Mn₄V₅Ti (space group P4/mmm), (101) facet, film thickness 11.2 Å by DFT-PBEsol → E_vac − EF 4.17 eV
TiS₃, neutral antisite sulfur on the titanium sublattice in a sheet, 32 atoms/cell by HSE12s (remark: doubtful) → valence band maximum below the vacuum level 5.44 eV
InPd₂ (space group Pnma), (001) facet, film thickness 8.2 Å by HSE12s → density of states within about 0.2 eV of the Fermi energy 0.278 states/eV per atom
InGa5As3Sb3 (space group Pmm2), neutral Sb vacancy (site 3 of 3), 24-atom cell by DFT-PBEsol (remark: doubtful) → net spin magnetisation per cell 0.166 μ_B, largest local magnetic moment (spin contribution) 0.018 μ_B
NbZr₂ (space group P4/nmm) by PET-OMat-S (machine-learned potential) → E_f 0.05 eV atom⁻¹
Co2NiCu (space group I-4m2), (100) surface, 3.5 Å film by EAM (force field) → specific surface energy 1.92 J m⁻²
HgPbSSe (space group P3m1), gallium incorporated on the lead sublattice, 1 out of 9 by DFT (LDA) (remark: doubtful: it includes the strain energy of another functional's geometry) → substitutional energy 0.72 eV
TiPdGe (space group P-6m2) by rMS-RPBEl (remark: doubtful: it includes the strain energy of another functional's geometry) → E_f -0.74 eV atom⁻¹
V₂TaSi₆ (space group C222) by DFT-PBEsol → E_f -0.57 eV atom⁻¹
HfNb2MoC4 (space group C2/m), (010) surface, 4.7 Å film by r²SCAN+SOC → E_vac − EF 3.94 eV
CuCNSe (space group Cmc21) by DFT (r2SCAN) → cell volume per atom 19.6 Å^3/atom
InNiCoSb (space group P2₁), (100) facet, film thickness 9.7 Å by DFT-PBEsol → E_vac − EF 4.46 eV
Al₄RhGe (space group I4₁/amd), (110) facet, film thickness 6.3 Å by MACE-MPA-0 (machine-learned potential) → specific surface energy 1.07 J m⁻²
Ga₃VNb₄ (space group I4/mcm), (101) facet, film thickness 8.9 Å by BEEF-vdW → E_vac − EF 4.20 eV
Sn₂Zn₂Cu₄SeS₇ (space group Cm), middle dopant pair by hybrid DFT (HSE06) (remark: doubtful: the reference from which the result counts may be unsound) → pair binding energy (negative = bound) 0.005 eV
Al5As3Sb2 (space group Cm), Te substituting for Sb (site 1 of 2), 1 in 6 by DFT-PBEsol → calculated largest eigenvalue gap in the neighborhood of the Fermi level 1.071 eV, calculated E_LUMO − E_HOMO 0.000 eV